First-principles data

cubic Y₂O₃, point defect Ni_Y, charge -1, spin 1, on the Y site with 6 O at a mean 2.28 Å, about S6 symmetry, nucleus: Y with 6 O at 2.22 to 2.36 Å, 3.97 Å from the atom with the most spin, mean of 6 alike by DD-PBE0 on HSE06 geometries (remark: hardly checked against measurements for such a metal; the isotropic part lacks core polarization) => A_iso(⁸⁹Y) -0.38 MHz, ⁸⁹Y dipolar hyperfine coupling constant T (A∥ = A_iso + 2T) -0.08 MHz